DFT results

formula, case, method, remark, initial-state Ga 1s binding-energy shift (relative to its element's mean in the defect-free film) [eV], initial-state Ga 1s binding-energy shift (relative to the same atom without the defect) [eV]
amorphous InGaZnO4 (cooled at 3 K/ps), "Ga atom (bonded to 4 O; 3.78 Å from the defect) at interstitial H (charge -1; as a hydroxyl; nearest metals Ga at 2.3 Å, Ga at 2.5 Å, In at 2.7 Å, In at 2.9 Å and Ga at 2.9 Å)", r2SCAN, "not checked against measurements; a learned potential made the glass; it may ionize in a larger cell; metals trap two of the electrons, and in HSE06 such forms are almost never as stable as charge +1; includes a lasting rearrangement of the glass; without the cell's charged background, about 0.2 eV higher per unit of positive charge; with the core hole its sign may differ", 0.13, -0.10